When neutral interstitial O in WCr$_3$ [Fm-3m] (32-atom cell) is calculated with BEEF-vdW (remark: doubtful), the density of states within about 0.4 eV of the Fermi level is 0.833 states/eV per atom. We ran HSE on vacancy-ordered double perovskite rubidium hexabromopalladate(IV) and found that its calculated smallest direct gap is 1.652 eV. When CeIr2Sn2 [P4/nmm] is calculated with HSE, the calculated band gap is 0.00 eV. We ran GGA-PBEsol on a neutral Ir vacancy (site 3 of 3) in W2Mo2Ir3Pt [Pmm2] (32-atom cell, from the pure elements) and found that its formation energy is 3.81 eV. When Mg substituting for Al in Mn2AlB2 MAB phase [Cmmm] (1 in 5) is calculated with HSE (remark: doubtful: it relaxed to a cell whose proportions differ from the given one's by over 8%), the substitution energy is -5.94 eV. We ran HSE on the Si$_4$CGe$_3$(100) surface [I-42m] (13.1 Å film) and found that its calculated band gap is 0.45 eV. When a two-dimensional (2D) nanosheet of Y$_2$OBr$_2$ [C2/m] (1 layer) is calculated with rVV10, the density of states within about 0.2 eV of the Fermi level is 0.603 states/eV per atom. When ordered CaBiO$_2$I$_{0.25}$Br$_{0.75}$ [Cm] is calculated with MACE-MPA-0+D3(BJ) (machine-learned potential), the volume is 20.4 Å³/atom. We ran optB88-vdW on MgCr5Te3Se5 [Cm] (remark: doubtful: the average over energy may be far from the value at the Fermi level itself, and can even change the other way) and found that its density of states within about 0.4 eV of the Fermi level is 0.226 states/eV per atom. We ran GGA-PBEsol on a (110) film of CaMgY2 (about 8 Å thick (on the ordered crystal's own axes), with Sr for the outermost Ca) and found that its mean distance to the nearest neighbour is 3.265 Å, its height between the outermost atoms is 6.152 Å and its distance from a replaced site to the nearest atom of the rest of the film is 3.787 Å. We ran DSH on a Ge-for-S substitution (site 2 of 3) in titanium trisulphide (TiS$_3$) [P2$_1$/m] (1 in 24) (remark: doubtful) and found that its calculated gap between filled and empty levels is 0.000 eV, its net spin moment of the cell is 0.500 μB and its largest spin moment on one atom is 0.375 μB. We ran PET-OMat-S+D3(BJ) (machine-learned potential) on the ZnSb$_2$(100) surface [P4$_3$2$_1$2] (8.9 Å film) and found that its surface energy is 0.56 J/m2. We ran r²SCAN on a Zn-for-Pt substitution in A15 Mo$_3$Pt [Pm-3n] (1 in 8) and found that its substitution energy is 0.40 eV. When Au$_5$Cu$_3$ [P4/mmm] is calculated with GGA-PBEsol, the volume is 14.9 Å³/atom. We ran GGA-PBEsol on SrMg5In6 [Cmmm] and found that its elastic Debye temperature is 189.2 K. We ran r²SCAN on CeZn$_2$Al$_2$ [I4/mmm] and found that its volume is 19.2 Å³/atom. When a Si-for-P substitution in chalcopyrite-type zinc tin diphosphide (1 in 16) is calculated with N12 (remark: doubtful: it includes the strain energy of another functional's geometry), the substitution energy is 1.65 eV. When a Ga-for-Ge substitution in Ag$_2$GeS$_3$ [Cmc2$_1$] (1 in 6) is calculated with HSE (remark: doubtful: a missing or small moment may come from starting with too little spin, or none), the substitution energy is 0.02 eV. We ran PET-OMAD-S (machine-learned potential) on the Y$_3$IrPd$_2$Al$_3$(10-10) surface [P-62m] (12.1 Å film) and found that its surface energy is 1.33 J/m2. We ran mBEEF on an O-for-N substitution (next to 1 Zr) in ordered BaZr$_{0.5}$Ti$_{0.5}$N$_2$ [P4mm] (1 in 16) (remark: doubtful) and found that its net spin moment of the cell is 0.193 μB and its largest spin moment on one atom is 0.032 μB. When the RbNa$_2$TaSe$_4$(100) surface [I-42m] (3.8 Å film) is calculated with r²SCAN+D3(BJ), the ionization energy is 5.74 eV. When Mo$_3$Ir$_2$Ni [Amm2] is calculated with r²SCAN, the density of states within about 0.4 eV of the Fermi level is 0.802 states/eV per atom. We ran r²SCAN on a Sn-for-In substitution (next to 1 As and 3 Sb) in ordered In$_{0.75}$Al$_{0.25}$As$_{0.5}$Sb$_{0.5}$ [R3m] (1 in 12) and found that its calculated gap between filled and empty levels is 0.000 eV. We ran r²SCAN on the Co$_3$Ag$_2$Al(100) surface [C2/m] (16.2 Å film) (remark: doubtful: the cells may differ in a second way, such as a distortion that only some of them made, so their differences needn't come from the stated change) and found that its net magnetic moment is 0.88 μB/atom.